First-principles data

Formula; Symmetry; Functional; Remark; Magnetic moment [μ_B/atom]
ScInTe3; Cmc21; r²SCAN+rVV10; -; 0.00
CrSiS3; R-3; r²SCAN+rVV10; -; 0.00
GaZnAgS3; Cm; r2SCAN; -; 0.00
Mg3AsP; P3m1; r²SCAN+rVV10; -; 0.00
WNbKO6; F-43m; r²SCAN+U; -; 0.00
AuCuNa2O4; P2/m; r²SCAN+U; -; 0.00
AlAgK2As2; Cmce; HSE06; -; 0.00
KAuS; Cmcm; r2SCAN; -; 0.00
Ni3Mg2O5; P2_1/m; r²SCAN+U; -; 0.00
Co4Si3O12; I-42d; r2SCAN; -; 0.00
Be3LiNOF8; R3; HSE06+D3; -; 0.00
AlNbO3; P-6m2; r²SCAN+rVV10; -; 0.00
Sc7Sb9S24; P1; r²SCANh; -; 0.00
Al4Nb; I4/m; r2SCAN; -; 0.00
MgCaLiNaP2; P3m1; r2SCAN; -; 0.00
AlMgB4; Cmmm; r2SCAN; -; 0.00
ZrHfBr8; C2; r²SCAN+rVV10; -; 0.00
Rh6VO24P5; Amm2; r2SCAN; -; 0.00
Be4BaAs3; P4/mmm; PBEsol; -; 0.00
HfGa2S4; P3m1; r²SCAN+rVV10; -; 0.00
Ta2TiN3; P6_3/mmc; r2SCAN; -; 0.00
Al4As2S3; Cmc2_1; r²SCAN+rVV10; -; 0.00
Zr4Mo3Re2Tc3; P-6m2; r2SCAN; -; 0.00
Bi2Nd; Cmcm; r²SCAN+rVV10; 4f moments left out; 0.00